Computed values

At the PBEsol level, Ta on the Nb site (next to 6 Mo, 6 Nb and 2 W) in monoclinic Nb5W2Mo5 (space group C2/m) (site fraction 1/15) shows a substitution energy of -0.09 eV. At the r2SCAN+rVV10 level, neutral interstitial B in trigonal Sr2NiCu3Si2 (space group P3m1) (32-atom cell, chemical potentials of the pure elements) (remark: doubtful: it includes the strain energy of another functional's geometry) shows a formation energy of 1.34 eV. At the HSE06 level, CaLa2Cu3 (space group P4/mmm) shows a calculated band gap of 0.00 eV. According to WC, the (110) surface plane of tetragonal MgRh2Al (space group P4/mmm) (thickness t = 4.2 Å) (remark: doubtful: it includes the strain energy of another functional's geometry) has a surface energy of 2.16 J/m2. According to N12, the (001) surface of Ir2Si (space group Pnma) (7.6 Å film) has a work function of 4.81 eV. At the r2SCAN+D4 level, the (100) surface plane of tetragonal Ag8Al (space group I4/mmm) (thickness t = 4.3 Å) (remark: doubtful: it includes the strain energy of another functional's geometry) shows a surface energy of 1.28 J/m2. At the PBEsol level, Sn on the Sb site in orthorhombic HfNb2Sb (space group Cmcm) (doped with 12.5% tin) shows a density of states within about 0.4 eV of the Fermi level of 0.735 states/eV per atom. At the r2SCAN+D3(BJ) level, monoclinic Ba2LaN2 (space group C2/m) shows a lattice constant a of 6.633 Å, a lattice constant b of 3.827 Å, a lattice constant c of 10.90 Å, a density of 5.416 g/cm³, a mean distance to the nearest neighbour of 2.674 Å and a mean distance from Ba to its 3 nearest neighbours of 2.687 Å. At the LDA level, Mo on the Zr site (site 3 of 3) in monoclinic Zr5C3N2 (space group C2/m) (site fraction 1/15) (remark: doubtful: it includes the strain energy of another functional's geometry) shows a substitution energy of 2.66 eV. According to SOGGA, a neutral O vacancy (site 1 of 2) in PbZrO3 (space group Imma) (30-atom cell, from the pure elements) (remark: doubtful: it includes the strain energy of another functional's geometry) has a formation energy of 5.06 eV. According to PBEsol, rhombohedral CoPd3Se6 (space group R-3) has a density of states within about 0.4 eV of the Fermi level of 0.558 states/eV per atom. According to rigid-ion Morse (force field), trigonal BaCa2MgSnSiO8 (space group P3) (remark: doubtful: the cell and its end members may not have kept one structure) has an energy of mixing from BaCa2MgSi2O8 and BaCa2MgSn2O8 in the P-3 structure of 23.79 meV/atom. According to r2SCAN, the (110) surface plane of tetragonal RuPt (space group P4/mmm) (thickness t = 9.5 Å) has a surface energy of 2.59 J/m2. At the r2SCAN level, ScInZnSe3 (space group P21/m) shows a formation energy of -1.14 eV/atom. According to PBEsol, monoclinic AgIn2Te3I (space group Cm) has a formation energy of -0.31 eV/atom. At the TASK level, P substituting for O in Li8IrO6 (space group R-3) (16.7% P) shows a density of states within about 0.4 eV of the Fermi level of 0.098 states/eV per atom, a spin polarisation near the Fermi level of -14.76 %, a net spin moment of the cell of 2 μB and a largest spin moment on one atom of 0.616 μB. At the PBEsol+D3(BJ) level, orthorhombic InGa2AlP4 (space group Amm2) shows a calculated widest gap near the Fermi level of 1.302 eV and a calculated gap between filled and empty levels of 1.302 eV. At the Stillinger-Weber (force field) level, Zn5Se2Te3 (space group Imm2) shows a volume of 26.1 Å³/atom. According to PBEsol, Cu substituting for Ni in UNiSn (space group F-43m) (1 in 8) has a substitution energy of 0.83 eV. At the WC level, Mn on the Bi site (site 1 of 2) in monoclinic barium bismuth oxide (space group C2/m) (site fraction 1/6) (remark: doubtful: it includes the strain energy of another functional's geometry) shows a substitution energy of -1.88 eV. According to HSE06, the (010) surface plane of monoclinic Ca2Rh2Sb (space group C2/c) (thickness t = 11.3 Å) has a density of states within about 0.2 eV of the Fermi level of 0.272 states/eV per atom. According to BLYP, Bi substituting for S in CuCNS (space group P63mc) (1 in 8) (remark: doubtful: it includes the strain energy of another functional's geometry) has a substitution energy of 1.92 eV. According to PET-OMat-S (machine-learned potential), orthorhombic Nb2Mn2FeAl (space group Cmcm) has a shear modulus (Hill average) of 80.70 GPa, a Young's modulus (Hill average) of 209.1 GPa, a highest zone-centre vibration of the computed cell of 426.7 cm⁻¹, an energy of mixing from Nb2Mn3Al and Nb2Fe3Al in the P63/mmc structure of 7.173 meV/atom, a Poisson's ratio (Hill average) of 0.296 and a longitudinal speed of sound in a polycrystal of 6.056 km/s. According to r2SCAN, neutral antisite In on the As sublattice (site 2 of 5) in rhombohedral In7GaAs5Sb3 (space group R3m) (48-atom cell, chemical potentials of the pure elements) has a formation energy of 2.18 eV. At the HISS level, the (11-20) surface plane of rhombohedral KTlO2 (space group R-3m) (thickness t = 8.6 Å) shows an ionization potential of 5.77 eV. At the PBEsol level, tetragonal LaRuGe (space group P4/nmm) shows a density of states within about 0.4 eV of the Fermi level of 0.708 states/eV per atom. At the HSE06 level, 3R-lithium titanium disulfide shows a density of states within about 0.4 eV of the Fermi level of 0.430 states/eV per atom. At the r2SCAN level, Cu substituting for Zn in Mg2ZnSSe2 (space group Cmc21) (1 in 8) shows a calculated widest gap near the Fermi level of 2.594 eV and a calculated gap between filled and empty levels of 0.131 eV. According to r2SCAN, the (001) surface of Au3Ag2In (space group P2/m) (6.4 Å film) (remark: doubtful: the k-mesh, or the interpolation on it, may be too coarse) has a density of states within about 0.2 eV of the Fermi level of 0.358 states/eV per atom. According to PBEsol, Cu on the Fe site in orthorhombic FeB4O7 (space group Cmcm) (site fraction 1/4) has a density of states within about 0.4 eV of the Fermi level of 0.222 states/eV per atom, a spin polarisation near the Fermi level of -99.20 %, a net spin moment of the cell of 13 μB and a largest spin moment on one atom of 3.537 μB. According to r2SCAN+SOC, tetragonal MgYPd2 (space group P4/mmm) has a density of states within about 0.4 eV of the Fermi level of 0.393 states/eV per atom. According to HSE06, triclinic W6Mo3Cr3C7N5 (space group P1) (remark: doubtful: it includes the strain energy of another functional's geometry) has a formation energy of 0.00 eV/atom.